Computed values

GGA-PBEsol gives MnPd3Ga2 in P4/mmm, tetragonal (remark: without LO-TO splitting) a top zone-centre optical mode of 225 cm-1.
GGA-PBEsol predicts that Hg2ZnS3(010) surface in Cmc2_1, orthorhombic (7.0-Å-thick slab) has a specific surface energy of 0.3 J/m^2.
GGA-PBEsol gives a Fe_In center in Cu3Au-type Pt3In (1/8 substitution) (remark: doubtful) a total magnetic moment per cell of 4.668 Bohr magnetons.
HSE06 predicts that a neutral Mg vacancy (site 2 of 3) in Mg5Y3 in Cmmm (32-atom cell, Y-rich) (remark: doubtful: it includes the strain energy of another functional's geometry) has a formation enthalpy of 1.3 eV.
GGA-PBEsol predicts that NiBi3(010) surface in Pnma, orthorhombic (6.1-Å-thick slab) has an average nearest-neighbour interatomic distance of 2.598 Å, a slab thickness between the outermost nuclei of 4.952 Å and a minimum nearest-neighbour distance of 2.472 Å.
r2SCAN+D3(BJ) predicts that Ba2Au2Sn(100) surface in Immm, orthorhombic (9.5-Å-thick slab) has a work function of 2.7 eV.
HSE06 predicts that Ag4Zn5(100) surface in I4/mmm, tetragonal (4.1-Å-thick slab) (remark: doubtful: it includes the strain energy of another functional's geometry) has a specific surface energy of 1.0 J/m^2.
PBEsol+D3(BJ) gives SnAs(10-10) surface in P6_3/mmc, hexagonal (13.7-Å-thick slab) (remark: doubtful: it includes the strain energy of another functional's geometry) a specific surface energy of 0.9 J/m^2.
MGGAC gives Ni substituting for Co in Ta3Co in Pm-3n (1 in 8) a mean density of states in a window of roughly ±0.4 eV centred on EF of 0.710 states/eV per atom.
GGA-PBEsol gives a Lu_Mo center in MoP in P3m1, trigonal (1/18 substitution) a mean density of states in a window of roughly ±0.4 eV centred on EF of 0.416 states/eV per atom.
GGA-PBEsol gives Mn3Ge in Pm-3n, cubic a ΔHf of -0.1 eV atom⁻¹.
LDA gives δ-MoN in P6_3mc, hexagonal a mean density of states in a window of roughly ±0.4 eV centred on EF of 0.392 states/eV per atom.